First-principles data

According to r2SCAN+D4, SeIBr (Pna2₁) has a volume per atom of 36.9 Å^3/atom. At the r2SCAN+rVV10 level, CuSn₂Bi₃ (P3) shows a volume per atom of 31.0 Å^3/atom. At the r2SCAN+rVV10 level, (BF3)(PF3) (P21/c) shows a volume per atom of 14.0 Å^3/atom. At the DFT-r2SCAN level, LiCo₂Al (Fm-3m) (non-spin-polarized) shows a volume per atom of 10.9 Å^3/atom.